DFT results

Cd3SeSnTe3 (R3m)
functional: r²SCAN
N(E) within ~0.2 eV of E_F: 0.145 states/eV per atom